Simulation summary

AlN(0001) with 3/4 ML NH2 and 1/4 ML NH3 on the top-layer Al atoms, reaction N-H* + MoO2Br2 → N-MoOBr2(OH)*, 1.00 nm² supercell / ωB97M-V//r2SCAN+rVV10 (remark: r2SCAN+rVV10 missed its lab check on barriers; a lower path may exist; a proton moves first, over the path's highest saddle; the polar slab has an unscreened field) / transition-state energy of a proton's move on adsorption (relative to the separated reactants) 0.06 eV
a-Ta2O5 (4.7 OH/nm²), reaction O-H* + MoO2Cl2 → O-MoO2Cl* + HCl, 1.27 nm² supercell / HSE06-D3(BJ)//r2SCAN+rVV10 (remark: r2SCAN+rVV10 missed its lab check on barriers; a higher saddle may lie on the way; a lower path may exist; a proton moves first, over the path's highest saddle; one patch of a glass that a learned potential made; the slab has a lower form) / transition-state energy of a proton's move on adsorption (relative to the separated reactants) -1.09 eV